Calculated properties

Within LAK on r²SCAN geometries, an O atom (bonded to 1 In, 1 Ga and 2 Zn at 1.97 to 2.16 Å) in InGaZnO4 (amorphous) (defect-free, quenched sample 2) (remark: such values missed their lab check; a learned potential made the glass) is found to have a ¹⁷O QCC (C_Q) of 2.52 MHz.